Simulation summary

r2SCAN+SOC predicts that a nanosheet of Se2 Te2 Ti1 Zr1 (remark: doubtful: it includes the strain energy of another functional's geometry) has an energy of mixing from ZrTiSe4 and ZrTiTe4 as such sheets of 14.68 meV/atom.
HSE03 predicts that a nanosheet of Se7 Te1 Ti2 Zr2 (remark: doubtful: it includes the strain energy of another functional's geometry) has an energy of mixing from ZrTiSe4 and ZrTiTe4 as such sheets of -3.366 meV/atom.
DFT-r2SCAN predicts that a sheet of Zr2Ti2Te3Se5 (remark: doubtful: it includes the strain energy of another functional's geometry) has an energy of mixing from ZrTiSe4 and ZrTiTe4 as such sheets of 9.045 meV/atom.